DFT results

zircon-type LuVO4 (I41/amd, tetragonal), temperature: 300 by Boltzmann equation in PET-MAD, on a structure that the potential relaxed and DFT didn't → off-diagonal share of the lattice thermal conductivity at 300 K in an MLIP-based BTE calculation 5.55 %, 4ph share of the total scattering rate of heat-carrying phonons at 300 K (phonon BTE with an ML potential) 7.8 %, phonon mean free path at 50% cumulative lattice thermal conductivity at 300 K (BTE, machine-learning potential) 25.0 nm, κ_L along a at 300 K (MLIP, BTE) 5.62 W/mK, lattice thermal conductivity along the b axis at 300 K from the Boltzmann transport equation with a machine-learning potential 5.62 W/mK, c-axis κ_lat at 300 K from Boltzmann transport with a machine-learned force field 8.50 W/mK; vs measured: thermal conductivity 7.5 W/(m K) (single crystal, along a, undoped, approximate literature average), thermal conductivity 9.77 W/(m K) (zircon type, along c)
PrZnSbO (P4/nmm, tetragonal), temperature: 300 by Boltzmann equation in PET-OMat, on a structure that the potential relaxed and DFT didn't → off-diagonal share of the lattice thermal conductivity at 300 K in an MLIP-based BTE calculation 5.40 %, 4ph share of the total scattering rate of heat-carrying phonons at 300 K (phonon BTE with an ML potential) 7.8 %, phonon mean free path at 50% cumulative lattice thermal conductivity at 300 K (BTE, machine-learning potential) 6.9 nm, κ_L along a at 300 K (MLIP, BTE) 3.08 W/mK, lattice thermal conductivity along the b axis at 300 K from the Boltzmann transport equation with a machine-learning potential 3.08 W/mK, c-axis κ_lat at 300 K from Boltzmann transport with a machine-learned force field 0.78 W/mK
As2O5 (P212121, orthorhombic), temperature: 300 by Boltzmann equation in PET-MAD, on a structure that the potential relaxed and DFT didn't → off-diagonal share of the lattice thermal conductivity at 300 K in an MLIP-based BTE calculation 6.89 %, 4ph share of the total scattering rate of heat-carrying phonons at 300 K (phonon BTE with an ML potential) 12.2 %, phonon mean free path at 50% cumulative lattice thermal conductivity at 300 K (BTE, machine-learning potential) 24.9 nm, κ_L along a at 300 K (MLIP, BTE) 11.92 W/mK, lattice thermal conductivity along the b axis at 300 K from the Boltzmann transport equation with a machine-learning potential 2.63 W/mK, c-axis κ_lat at 300 K from Boltzmann transport with a machine-learned force field 3.49 W/mK
ZnIn2Se4 (I-4), temperature: 300 by Boltzmann equation in PET-MAD, on a structure that the potential relaxed and DFT didn't → off-diagonal share of the lattice thermal conductivity at 300 K in an MLIP-based BTE calculation 1.12 %, 4ph share of the total scattering rate of heat-carrying phonons at 300 K (phonon BTE with an ML potential) 8.8 %, phonon mean free path at 50% cumulative lattice thermal conductivity at 300 K (BTE, machine-learning potential) 80.7 nm, κ_L along a at 300 K (MLIP, BTE) 5.01 W/mK, lattice thermal conductivity along the b axis at 300 K from the Boltzmann transport equation with a machine-learning potential 5.01 W/mK, c-axis κ_lat at 300 K from Boltzmann transport with a machine-learned force field 5.94 W/mK
GaTaO4 (P2/c, monoclinic), temperature: 300 by Boltzmann equation in PET-MAD, on a structure that the potential relaxed and DFT didn't → off-diagonal share of the lattice thermal conductivity at 300 K in an MLIP-based BTE calculation 4.65 %, 4ph share of the total scattering rate of heat-carrying phonons at 300 K (phonon BTE with an ML potential) 3.7 %, phonon mean free path at 50% cumulative lattice thermal conductivity at 300 K (BTE, machine-learning potential) 32.3 nm, κ_L along a at 300 K (MLIP, BTE) 10.11 W/mK, lattice thermal conductivity along the b axis at 300 K from the Boltzmann transport equation with a machine-learning potential 7.20 W/mK, c-axis κ_lat at 300 K from Boltzmann transport with a machine-learned force field 12.44 W/mK
kesterite AgCuZnSnSe4, temperature: 300 by Boltzmann equation in PET-MAD, on a structure that the potential relaxed and DFT didn't → off-diagonal share of the lattice thermal conductivity at 300 K in an MLIP-based BTE calculation 6.79 %, 4ph share of the total scattering rate of heat-carrying phonons at 300 K (phonon BTE with an ML potential) 23.2 %, phonon mean free path at 50% cumulative lattice thermal conductivity at 300 K (BTE, machine-learning potential) 73.9 nm, κ_L along a at 300 K (MLIP, BTE) 1.80 W/mK, lattice thermal conductivity along the b axis at 300 K from the Boltzmann transport equation with a machine-learning potential 1.80 W/mK, c-axis κ_lat at 300 K from Boltzmann transport with a machine-learned force field 1.64 W/mK
SrCa2CdO4 (Cmmm, orthorhombic), temperature: 300 by Boltzmann equation in PET-MAD, on a structure that the potential relaxed and DFT didn't → off-diagonal share of the lattice thermal conductivity at 300 K in an MLIP-based BTE calculation 5.25 %, 4ph share of the total scattering rate of heat-carrying phonons at 300 K (phonon BTE with an ML potential) 12.8 %, phonon mean free path at 50% cumulative lattice thermal conductivity at 300 K (BTE, machine-learning potential) 28.1 nm, κ_L along a at 300 K (MLIP, BTE) 6.39 W/mK, lattice thermal conductivity along the b axis at 300 K from the Boltzmann transport equation with a machine-learning potential 6.39 W/mK, c-axis κ_lat at 300 K from Boltzmann transport with a machine-learned force field 7.71 W/mK
MgHgTe2 (I-42d, tetragonal), temperature: 300 by Boltzmann equation in PET-MAD, on a structure that the potential relaxed and DFT didn't → off-diagonal share of the lattice thermal conductivity at 300 K in an MLIP-based BTE calculation 6.00 %, 4ph share of the total scattering rate of heat-carrying phonons at 300 K (phonon BTE with an ML potential) 29.0 %, phonon mean free path at 50% cumulative lattice thermal conductivity at 300 K (BTE, machine-learning potential) 55.6 nm, κ_L along a at 300 K (MLIP, BTE) 1.08 W/mK, lattice thermal conductivity along the b axis at 300 K from the Boltzmann transport equation with a machine-learning potential 1.08 W/mK, c-axis κ_lat at 300 K from Boltzmann transport with a machine-learned force field 1.07 W/mK
Cd4ZnS5 (I-4, tetragonal), temperature: 300 by Boltzmann equation in PET-MAD, on a structure that the potential relaxed and DFT didn't → off-diagonal share of the lattice thermal conductivity at 300 K in an MLIP-based BTE calculation 1.45 %, 4ph share of the total scattering rate of heat-carrying phonons at 300 K (phonon BTE with an ML potential) 24.1 %, phonon mean free path at 50% cumulative lattice thermal conductivity at 300 K (BTE, machine-learning potential) 169.3 nm, κ_L along a at 300 K (MLIP, BTE) 7.98 W/mK, lattice thermal conductivity along the b axis at 300 K from the Boltzmann transport equation with a machine-learning potential 7.98 W/mK, c-axis κ_lat at 300 K from Boltzmann transport with a machine-learned force field 7.57 W/mK
Rh2O3 (R-3c), temperature: 300 by Boltzmann equation in PET-MAD, on a structure that the potential relaxed and DFT didn't → off-diagonal share of the lattice thermal conductivity at 300 K in an MLIP-based BTE calculation 0.35 %, 4ph share of the total scattering rate of heat-carrying phonons at 300 K (phonon BTE with an ML potential) 1.9 %, phonon mean free path at 50% cumulative lattice thermal conductivity at 300 K (BTE, machine-learning potential) 170.7 nm, κ_L along a at 300 K (MLIP, BTE) 63.51 W/mK, lattice thermal conductivity along the b axis at 300 K from the Boltzmann transport equation with a machine-learning potential 63.51 W/mK, c-axis κ_lat at 300 K from Boltzmann transport with a machine-learned force field 59.83 W/mK
La2Sn2O7 (Fd-3m, cubic), temperature: 300, grain: 20 by Boltzmann equation in PET-MAD, on a structure that the potential relaxed and DFT didn't → off-diagonal share of the lattice thermal conductivity at 300 K in an MLIP-based BTE calculation 7.88 %, 4ph share of the total scattering rate of heat-carrying phonons at 300 K (phonon BTE with an ML potential) 8.9 %, phonon mean free path at 50% cumulative lattice thermal conductivity at 300 K (BTE, machine-learning potential) 68.2 nm, κ_L along a at 300 K (MLIP, BTE) 6.02 W/mK, lattice thermal conductivity along the b axis at 300 K from the Boltzmann transport equation with a machine-learning potential 6.02 W/mK, c-axis κ_lat at 300 K from Boltzmann transport with a machine-learned force field 6.02 W/mK
ScInTe3 (R3m, rhombohedral), temperature: 300 by Boltzmann equation in PET-MAD, on a structure that the potential relaxed and DFT didn't → off-diagonal share of the lattice thermal conductivity at 300 K in an MLIP-based BTE calculation 0.75 %, 4ph share of the total scattering rate of heat-carrying phonons at 300 K (phonon BTE with an ML potential) 10.1 %, phonon mean free path at 50% cumulative lattice thermal conductivity at 300 K (BTE, machine-learning potential) 43.8 nm, κ_L along a at 300 K (MLIP, BTE) 6.11 W/mK, lattice thermal conductivity along the b axis at 300 K from the Boltzmann transport equation with a machine-learning potential 6.11 W/mK, c-axis κ_lat at 300 K from Boltzmann transport with a machine-learned force field 1.23 W/mK
Ho2O2S (P-3m1, trigonal), temperature: 300 by Boltzmann equation in PET-OMat, on a structure that the potential relaxed and DFT didn't → off-diagonal share of the lattice thermal conductivity at 300 K in an MLIP-based BTE calculation 0.66 %, 4ph share of the total scattering rate of heat-carrying phonons at 300 K (phonon BTE with an ML potential) 5.2 %, phonon mean free path at 50% cumulative lattice thermal conductivity at 300 K (BTE, machine-learning potential) 46.8 nm, κ_L along a at 300 K (MLIP, BTE) 15.08 W/mK, lattice thermal conductivity along the b axis at 300 K from the Boltzmann transport equation with a machine-learning potential 15.08 W/mK, c-axis κ_lat at 300 K from Boltzmann transport with a machine-learned force field 8.52 W/mK
BaSnS3 (Pnma, orthorhombic), temperature: 300 by Boltzmann equation in PET-MAD, on a structure that the potential relaxed and DFT didn't → off-diagonal share of the lattice thermal conductivity at 300 K in an MLIP-based BTE calculation 6.64 %, 4ph share of the total scattering rate of heat-carrying phonons at 300 K (phonon BTE with an ML potential) 5.2 %, phonon mean free path at 50% cumulative lattice thermal conductivity at 300 K (BTE, machine-learning potential) 28.1 nm, κ_L along a at 300 K (MLIP, BTE) 2.03 W/mK, lattice thermal conductivity along the b axis at 300 K from the Boltzmann transport equation with a machine-learning potential 3.54 W/mK, c-axis κ_lat at 300 K from Boltzmann transport with a machine-learned force field 2.19 W/mK
Ag2InGaTe4 (I-4, tetragonal), temperature: 300 by Boltzmann equation in PET-OMAD, on a structure that the potential relaxed and DFT didn't → off-diagonal share of the lattice thermal conductivity at 300 K in an MLIP-based BTE calculation 4.26 %, 4ph share of the total scattering rate of heat-carrying phonons at 300 K (phonon BTE with an ML potential) 24.7 %, phonon mean free path at 50% cumulative lattice thermal conductivity at 300 K (BTE, machine-learning potential) 88.5 nm, κ_L along a at 300 K (MLIP, BTE) 1.95 W/mK, lattice thermal conductivity along the b axis at 300 K from the Boltzmann transport equation with a machine-learning potential 1.95 W/mK, c-axis κ_lat at 300 K from Boltzmann transport with a machine-learned force field 1.78 W/mK
IrP3O9 (P-1, triclinic), temperature: 300 by Boltzmann equation in PET-MAD, on a structure that the potential relaxed and DFT didn't → off-diagonal share of the lattice thermal conductivity at 300 K in an MLIP-based BTE calculation 8.38 %, 4ph share of the total scattering rate of heat-carrying phonons at 300 K (phonon BTE with an ML potential) 22.5 %, phonon mean free path at 50% cumulative lattice thermal conductivity at 300 K (BTE, machine-learning potential) 22.5 nm, κ_L along a at 300 K (MLIP, BTE) 3.97 W/mK, lattice thermal conductivity along the b axis at 300 K from the Boltzmann transport equation with a machine-learning potential 3.37 W/mK, c-axis κ_lat at 300 K from Boltzmann transport with a machine-learned force field 4.17 W/mK
NaMnO2 (C2/m), temperature: 300 by Boltzmann equation in PET-OMat, on a structure that the potential relaxed and DFT didn't → off-diagonal share of the lattice thermal conductivity at 300 K in an MLIP-based BTE calculation 2.06 %, 4ph share of the total scattering rate of heat-carrying phonons at 300 K (phonon BTE with an ML potential) 16.5 %, phonon mean free path at 50% cumulative lattice thermal conductivity at 300 K (BTE, machine-learning potential) 13.7 nm, κ_L along a at 300 K (MLIP, BTE) 6.94 W/mK, lattice thermal conductivity along the b axis at 300 K from the Boltzmann transport equation with a machine-learning potential 24.14 W/mK, c-axis κ_lat at 300 K from Boltzmann transport with a machine-learned force field 4.63 W/mK
CaBi2Se4 (R-3m, rhombohedral), temperature: 300 by Boltzmann equation in PET-MAD, on a structure that the potential relaxed and DFT didn't → off-diagonal share of the lattice thermal conductivity at 300 K in an MLIP-based BTE calculation 10.41 %, 4ph share of the total scattering rate of heat-carrying phonons at 300 K (phonon BTE with an ML potential) 6.7 %, phonon mean free path at 50% cumulative lattice thermal conductivity at 300 K (BTE, machine-learning potential) 36.3 nm, κ_L along a at 300 K (MLIP, BTE) 3.11 W/mK, lattice thermal conductivity along the b axis at 300 K from the Boltzmann transport equation with a machine-learning potential 3.11 W/mK, c-axis κ_lat at 300 K from Boltzmann transport with a machine-learned force field 0.64 W/mK
tetradymite-type Sb2Te2Se, temperature: 300 by Boltzmann equation in PET-MAD, on a structure that the potential relaxed and DFT didn't → off-diagonal share of the lattice thermal conductivity at 300 K in an MLIP-based BTE calculation 11.99 %, 4ph share of the total scattering rate of heat-carrying phonons at 300 K (phonon BTE with an ML potential) 10.4 %, phonon mean free path at 50% cumulative lattice thermal conductivity at 300 K (BTE, machine-learning potential) 23.1 nm, κ_L along a at 300 K (MLIP, BTE) 2.22 W/mK, lattice thermal conductivity along the b axis at 300 K from the Boltzmann transport equation with a machine-learning potential 2.22 W/mK, c-axis κ_lat at 300 K from Boltzmann transport with a machine-learned force field 0.54 W/mK
SrI4 (P-1, triclinic), temperature: 300 by Boltzmann equation in PET-MAD, on a structure that the potential relaxed and DFT didn't → off-diagonal share of the lattice thermal conductivity at 300 K in an MLIP-based BTE calculation 19.19 %, 4ph share of the total scattering rate of heat-carrying phonons at 300 K (phonon BTE with an ML potential) 11.0 %, phonon mean free path at 50% cumulative lattice thermal conductivity at 300 K (BTE, machine-learning potential) 10.0 nm, κ_L along a at 300 K (MLIP, BTE) 0.51 W/mK, lattice thermal conductivity along the b axis at 300 K from the Boltzmann transport equation with a machine-learning potential 0.40 W/mK, c-axis κ_lat at 300 K from Boltzmann transport with a machine-learned force field 0.33 W/mK
Mg4CdSe5 (R3m, rhombohedral), temperature: 300 by Boltzmann equation in PET-MAD, on a structure that the potential relaxed and DFT didn't → off-diagonal share of the lattice thermal conductivity at 300 K in an MLIP-based BTE calculation 1.15 %, 4ph share of the total scattering rate of heat-carrying phonons at 300 K (phonon BTE with an ML potential) 14.4 %, phonon mean free path at 50% cumulative lattice thermal conductivity at 300 K (BTE, machine-learning potential) 56.9 nm, κ_L along a at 300 K (MLIP, BTE) 11.32 W/mK, lattice thermal conductivity along the b axis at 300 K from the Boltzmann transport equation with a machine-learning potential 11.32 W/mK, c-axis κ_lat at 300 K from Boltzmann transport with a machine-learned force field 5.31 W/mK
Ti3GeO8 (C222, orthorhombic), temperature: 300 by Boltzmann equation in PET-MAD, on a structure that the potential relaxed and DFT didn't → off-diagonal share of the lattice thermal conductivity at 300 K in an MLIP-based BTE calculation 10.37 %, 4ph share of the total scattering rate of heat-carrying phonons at 300 K (phonon BTE with an ML potential) 7.9 %, phonon mean free path at 50% cumulative lattice thermal conductivity at 300 K (BTE, machine-learning potential) 23.2 nm, κ_L along a at 300 K (MLIP, BTE) 10.30 W/mK, lattice thermal conductivity along the b axis at 300 K from the Boltzmann transport equation with a machine-learning potential 5.92 W/mK, c-axis κ_lat at 300 K from Boltzmann transport with a machine-learned force field 10.11 W/mK
CuInSeS (I212121, orthorhombic), temperature: 300 by Boltzmann equation in PET-MAD, on a structure that the potential relaxed and DFT didn't → off-diagonal share of the lattice thermal conductivity at 300 K in an MLIP-based BTE calculation 2.02 %, 4ph share of the total scattering rate of heat-carrying phonons at 300 K (phonon BTE with an ML potential) 16.8 %, phonon mean free path at 50% cumulative lattice thermal conductivity at 300 K (BTE, machine-learning potential) 159.8 nm, κ_L along a at 300 K (MLIP, BTE) 5.24 W/mK, lattice thermal conductivity along the b axis at 300 K from the Boltzmann transport equation with a machine-learning potential 5.24 W/mK, c-axis κ_lat at 300 K from Boltzmann transport with a machine-learned force field 5.13 W/mK
MgTe (F-43m, cubic), temperature: 300 by Boltzmann equation in PET-MAD, on a structure that the potential relaxed and DFT didn't → off-diagonal share of the lattice thermal conductivity at 300 K in an MLIP-based BTE calculation 1.02 %, 4ph share of the total scattering rate of heat-carrying phonons at 300 K (phonon BTE with an ML potential) 20.2 %, phonon mean free path at 50% cumulative lattice thermal conductivity at 300 K (BTE, machine-learning potential) 166.9 nm, κ_L along a at 300 K (MLIP, BTE) 16.90 W/mK, lattice thermal conductivity along the b axis at 300 K from the Boltzmann transport equation with a machine-learning potential 16.90 W/mK, c-axis κ_lat at 300 K from Boltzmann transport with a machine-learned force field 16.90 W/mK